compound  case  theory  remark  result
CH2 on Cp-precovered Rh(111) (1.9 Cp/nm²)  supercell area of 1.57 nm²  r²SCAN+rVV10//rev-vdW-DF2  the same calculation in rev-vdW-DF2 missed its lab check on clean surfaces; the slab's lower magnetic state isn't used  formation energy with CH4(g) and H2(g) as reference states 0.72 eV
HCO adsorbed on the (10-15) surface of ruthenium precovered with 1.2 dmbd per nm²  1.69 nm² cell, dmbd: 2,3-dimethylbutadiene  rev-vdW-DF2  this method missed its lab check on clean surfaces  E_form (ref. CH4(g), H2O(g), H2(g)) 0.58 eV
cyclo[CH2CH2CH2CH2CH2CH2CH2CH] adsorbed on Pt(111)  -  optB88-vdW//rev-vdW-DF2  the same calculation in rev-vdW-DF2 missed its lab check  formation energy with CH4(g) and H2(g) as reference states 4.92 eV
NH2(ads) on PhEt/Mo(321) (PhEt coverage 1.2 nm⁻²)  1.67 nm² cell, PhEt: ethylbenzene  rev-vdW-DF2  this method missed its lab check on clean surfaces  formation energy with NH3(g) and H2(g) as reference states -1.68 eV
MeCp-precovered Ir(211) (1.6 ligands/nm²) with adsorbed HCOO  supercell area of 1.82 nm²  optB88-vdW//rev-vdW-DF2  the same calculation in rev-vdW-DF2 missed its lab check on clean surfaces  E_form (ref. H2O(g), CH4(g), H2(g)) 0.29 eV